Calculated properties

With r2SCAN+rVV10, we obtain for a free-standing (101) slab of tetragonal (P42/nmc) ZrO$_2$ with 2 cation layers (Miller indices referred to a 3.6 × 3.6 × 5.2 Å cell, clean surface) (remark: not checked against measurements) an average cation Bader charge in cation layer 1 from the surface (averaged over both surfaces) of 2.67 e.
Calculations on the gas-phase dissociative ionization e⁻ + SiH3(StBu) → SiH3⁺ + StBu + 2 e⁻ with CCSD(T)//ωB97X-D3(BJ) (remark: not checked against measurements) yield a thermochemical threshold at 0 K of 11.69 eV.
Calculations on gaseous SeH(tBu)⁻ (doublet, in loosely held pieces, anion of: (tert-butyl)hydridoselenium) with ωB97X-D3(BJ) (remark: the ion is at best metastable) yield a zero-point energy correction of 3.365 eV.
With RPBE, we obtain for a W atom occupying a Mo lattice site (W$_{\mathrm{Mo}}$) in moly disilicide [I4/mmm] (remark: not checked against measurements) an E$_f$ − E$_f$,min for W sites, Mo-rich limit bounded by zero native defect formation energy of 0.37 eV, an E$_f$ − E$_f$,min for W sites, Si-rich limit bounded by zero native defect formation energy of 0.00 eV and a formation energy above that of the most favorable W site, for chemical potentials at the middle of their allowed range of 0.00 eV.
Calculations on the dissociation of BH$_2$N(C(CH$_3$)(NCH$_3$))(CH$_3$)* into Me-amd* and BH$_2$* on Ru(0001) (Me-amd: N,N'-dimethylacetamidinate) with rev-vdW-DF2 (remark: this method missed its lab check) yield an energy barrier for the surface reaction from the adsorbed initial state of 0.95 eV and a transition-state energy relative to the gas-phase reactant of -2.52 eV.
With r2SCAN+rVV10, we obtain for antipolar orthorhombic (Pbca) ZrO2 with La on 6.25% of the cation sites, Y on 6.25% of the cation sites and compensating vacancies on 3.12% of the O sites (stress-free, one quasi-random Zr28La2Y2O62 cell) an effective CN of O of 3.3 and a mean bond length at O sites of 2.155 angstrom.
Calculations on an Al atom occupying a Hf lattice site (Al$_{\mathrm{Hf}}$) in ordered Hf$_{0.5}$Zr$_{0.5}$O$_2$ [P2$_1$] (atomically ordered alloy) with DD-RSH-CAM (remark: this method missed its lab check) yield a (+/-) thermodynamic transition level above the valence band edge of 2.08 eV and a (+/-) thermodynamic transition level below the conduction band edge of 4.66 eV.
With RPBE//r2SCAN+rVV10, we obtain for the etch step (*Si)2(*SiF)GeF + F2(g) → (*Si)(*SiF)GeF2 + *SiF (F2 breaking the Ge-Si back bond) on Si$_{0.5}$Ge$_{0.5}$(100)(2×1) with one F per dimer atom (four-coordinate germanium site, initial bond distances 1.74 Å to fluorine and 2.40, 2.41 and 2.46 Å to silicon, 1.22 nm² cell) (remark: not checked against measurements; one random arrangement of the alloy) a ΔE from the separated reactants to the product of -5.44 eV.
Calculations on (Mg, Zr)-codoped w-AlN with Mg on 16.7% and Zr on 16.7% of cation sites (zero stress, single Al$_{32}$Mg$_8$Zr$_8$N$_{48}$ SQS, homogeneous polarization switching via the nonpolar h-BN-like phase) with HSE06 on r2SCAN+rVV10 geometries (remark: not checked against measurements) yield an activation barrier for ferroelectric switching of 103.6 meV per formula unit.
Calculations on the reaction HfCp2Cl2 → HfC10H10Cl* + Cl* (HfCp2Cl2 = dichlorobis(cyclopentadienyl)hafnium) on amorphous Ta$_2$O$_5$ with 4.7 OH/nm² (1.27 nm² supercell, gas pressure 10 Pa) with transition-state theory on r2SCAN+rVV10 (remark: this method missed its lab check on sticking probabilities; one patch of a glass that a learned potential made; the slab has a lower form; with estimated vibrations) yield a log10 of the frequency factor for reaction of the adsorbed molecule in s⁻¹ at 250 °C of 12.0 and a log k (base 10, k in s⁻¹) for the surface reaction from the adsorbed state at 250 °C of 4.8.
Calculations on La- and Ta-codoped o-HfO$_2$ (Pca2₁), La at 6.25% and Ta at 6.25% of the cation sublattice ((001) film, equibiaxial strain -2%, one SQS realization, cell contents Hf$_{28}$La$_2$Ta$_2$O$_{64}$) with GGA-PBEsol (remark: not checked against measurements) yield an average low-frequency dielectric constant at constant strain of 22.7, an out-of-plane static relative permittivity of the film, strain-clamped of 23.6, an ε$_∞$ (mean) of 5.22, a κ along the long axis a (static, fixed strain) of 19.9, a static relative permittivity ε$_r$ along the b axis at constant strain of 24.5 and a κ along the polar axis c (static, fixed strain) of 23.6.
Calculations on the gas-phase dissociative electron attachment e⁻ + HfCpCl → HfCp + Cl⁻ with r2SCAN-D4//ωB97X-D3(BJ) (remark: not checked against measurements; a ground state's spin is unsure) yield a thermochemical threshold at 0 K of 2.01 eV.
With LDA, we obtain for zinc-blende-type GaN alloyed with Zn and Nb at cation fractions of 16.7% and 8.33%, respectively (σ = 0, single SQS configuration, Ga$_{36}$Zn$_8$Nb$_4$N$_{48}$) (remark: not checked against measurements) a lattice parameter a of 4.499 angstrom.
Calculations on one Mo-for-Si substitution 4.2 Å deep in TaSi$_2$(10-12) with Si termination with RPBE on rescaled rev-vdW-DF2 geometries (remark: the same calculation in rev-vdW-DF2 missed its lab check on pure metals) yield an E$_{sub}$ (Mo replacing Si, solid Mo and Si as references) of 2.04 eV.
With a collision-limit estimate on ωB97M(2)//PBE0-D3(BJ), we obtain for the gas-phase reaction HfCpCl3 → HfCl3 + Cp (remark: not checked against measurements) a log10(k∞,max/s⁻¹) at 200 °C of -28.9, a log10(k∞,max/s⁻¹) at 300 °C of -20.3 and a log10(k∞,max/s⁻¹) at 400 °C of -14.3.
With ωB97X-D3(BJ), we obtain for gaseous ReO2⁺ (triplet, cation of: rhenium dioxide) (remark: a ground state's spin is unsure) a harmonic vibrational wavenumber (mode 1 of 3, in increasing order) of 355 cm^-1, a harmonic vibrational wavenumber (mode 2 of 3, in increasing order) of 1055 cm^-1 and a harmonic vibrational wavenumber (mode 3 of 3, in increasing order) of 1147 cm^-1.